Calculated properties

Within DFT (PBEsol), a (100) film of InSb (about 12 Å thick, with P for the outermost Sb) is found to have a mean density of states in a window of roughly ±0.2 eV centred on EF of 0.551 states/eV per atom.

Within DFT (PBEsol), a hexagonal HfTaN2(11-20) slab (space group P-6m2) (film thickness 6.0 Å) is found to have a mean density of states in a window of roughly ±0.2 eV centred on EF of 0.427 states/eV per atom.

Within DFT (PBE), a trigonal CrPtTe2(11-20) slab (space group P-3m1) (film thickness 8.4 Å) is found to have a mean density of states in a window of roughly ±0.2 eV centred on EF of 0.703 states/eV per atom and a largest local magnetic moment (spin contribution) of 2.909 μ_B.

a tetragonal TiRu2Cu(110) slab (space group P4/mmm) (film thickness 4.3 Å) was studied in r2SCAN meta-GGA, where its mean density of states in a window of roughly ±0.2 eV centred on EF equals 0.915 states/eV per atom.